Computed values

In2SnO5 (Pnma), interstitial Al
functional: a hydrogen-like model (on r²SCAN's band mass)
remark: a hydrogen-like estimate
donor level below the CBM: 0.01 eV
ionisation energy of the defect's deepest level with respect to the closer band edge: 0.09 eV

ordered Hg₀.₂₅Zn₀.₇₅Te (I4̄2m)
functional: r²SCAN+rVV10
magnetic moment: 0.0 μB/atom